Calculated properties

melt-quenched amorphous InGaZnO4 (quench rate 270 K/ps), O atom (bonded to 2 In and 1 Zn; 3.89 Å from the defect) at interstitial H (charge +1; as a hydroxyl; nearest metals Zn at 2.2 Å, Ga at 2.4 Å, Zn at 2.6 Å, Zn at 2.7 Å and In at 2.7 Å); LAK on r2SCAN geometries (remark: such values missed their lab check; a learned potential made the glass); ¹⁷O QCC (C_Q) 4.58 MHz